Computed values

ordered InTe0.4Se0.4S0.2(11-20) slab in R3m, rhombohedral, 8.3 Å film; PBEsol; calculated bandgap energy 0.00 eV
Ca2GeS4 in P21, monoclinic, Se_S (site 3 of 4), 1 in 16; r2SCAN+D3(BJ); substitution energy E_sub 0.40 eV
Ca2MgO3 in P-3m1, trigonal, P_O (next to 3 Ca and 3 Mg), 1 in 12; TASK; calculated largest energy gap near the Fermi level 3.168 eV; calculated energy separation between the highest filled and lowest empty states 0.422 eV
Ti2Pd2In in P4/mbm, tetragonal; PET-MAD-S 1.6 (machine-learned potential); elastic stiffness c44 58.54 GPa; Poisson's ratio (Hill) 0.332; isotropic aggregate V_P 4.948 km s⁻¹; transverse elastic wave velocity in the polycrystal 2.481 km s⁻¹; Debye temperature from elastic wave velocities 322.4 K
SrLaO in P-1, triclinic, v_La^{0} (site 1 of 2), 36-atom cell, from the pure elements; r2SCAN; energy of formation 2.63 eV
Pt5Ni, film, in (010) orientation,, about 12 Å thick, with Ir for the outermost Pt; vdW-DF2; workfunction 5.96 eV
ZrTe2S in P21/m, monoclinic; LAK; near-Fermi-level density of states (DOS, window half-width ≈ 0.4 eV) 0.200 states/eV per atom
GeHfO3 in R3m, (11-20) surface, 5.8 Å film; PBEsol; IP 6.04 eV
MgRh2Ni(100) slab in I-4m2, tetragonal, 3.7 Å film; HSE06; workfunction 4.20 eV
wurtzite InSb; r2SCAN; incompressibility 43 GPa; vs expt.: InSb (zincblende, F-43m): bulk modulus 47 GPa
RbKAgP in Amm2, neutral P-on-Ag antisite, 32-atom cell; r2SCAN; largest displacement magnitude among host-lattice atoms 0.571 Å
AgZrPO5 in C2/c, monoclinic, Ge_P, 1 in 4; r2SCAN; total spin magnetic moment of the cell 1 μB; maximum atom-resolved spin moment 0.389 μB